Calculations on ZrGe (Fm-3m) with LDA yield a formation energy from the elements of -0.84 eV atom⁻¹.

With HSE06, we obtain for NbHf3C2N2 (Pmm2) (remark: doubtful: it includes the strain energy of another functional's geometry) a formation energy from the elements of -1.37 eV atom⁻¹.

With GGA-PBEsol, we obtain for BeCdGeS4 (I-4) a formation energy from the elements of -0.64 eV atom⁻¹.

Calculations on CuRuMo2 (P4mm) with r2SCAN+D3(BJ)-ATM yield a formation energy from the elements of 0.23 eV atom⁻¹.

Calculations on SnAg4In (C2/m) with GGA-PBEsol yield a formation energy from the elements of -0.03 eV atom⁻¹.

Calculations on Zn4AuAg3Zr4 (Imm2) with SevenNet-0 (machine-learned potential) yield a formation energy from the elements of -0.24 eV atom⁻¹.

Calculations on RhIr2V (P4/mmm) with LDA yield a formation energy from the elements of -0.47 eV atom⁻¹.

Calculations on GaAlIn2S4 (Cm) with PBEsol+D3(BJ) (remark: doubtful: it includes the strain energy of another functional's geometry) yield a formation energy from the elements of -0.71 eV atom⁻¹.